Calculated properties

Within r2SCAN+rVV10, a gain peak (mostly the symmetric Si-H stretch of SiH2 bonded to Cl and Ge) in the infrared difference spectrum (after less before, reacting groups only, field normal to the surface, 20 cm-1 line width) of the step SiH2Cl2(g) → SiH2Cl* + Cl* (at two bonded surface atoms (bare Ge and bare Ge)) on otherwise H-covered Si(110) (1.3 nm² cell) (remark: not checked against measurements; this method's intensities are noisy on Si and Ge, and weak ones by twofold or more; the product may have lower forms) is found to have an infrared intensity gained (per cell, as that of one line of the same height) of 3.3 km/mol. Within r2SCAN+rVV10, a gain peak (mostly the antisymmetric deformation of CH3 bonded to Ga) in the infrared difference spectrum (after less before, reacting groups only, field normal to the surface, 20 cm-1 line width) of the step O-H* + GaMe3 → O-GaMe2* + CH4 on hydroxylated α-cristobalite SiO$_2$(101) (single silanols, 4.9 OH/nm²) (1.6 nm² cell) (remark: not checked against measurements; the product may have lower forms) is found to have an infrared intensity gained (per cell, as that of one line of the same height) of 3.4 km/mol.